DFT results

crystal & case & method & remark & Hf 4f7/2 binding energy shift relative to the substrate peak [eV] & initial-state term of ΔE$_B$(Hf 4f7/2) relative to the substrate line [eV] & final-state contribution to the Hf 4f7/2 core-level shift relative to the substrate peak [eV] \\
\hline
hydroxyl-covered monoclinic HfO$_2$(001) with a bridging OH density of 7.6 × 10¹⁴ cm⁻² & Hf atom (in ClHf; bonded to Cl, and to 4 O of the surface) of the adsorbed product of the step O-H* + (O)2HfCl2* → (O)3HfCl* + HCl (earlier: HfCl4 binds at O-H and loses Cl as HCl, then the grafted group loses Cl as HCl to another O-H), coverage = 0.95/nm2 & r2SCAN ΔSCF on r2SCAN+rVV10 geometries & its lab check passed, but had no case like this; the product may have lower forms; less sure for a transition metal in a compound & -0.35 & -0.62 & 0.27 \\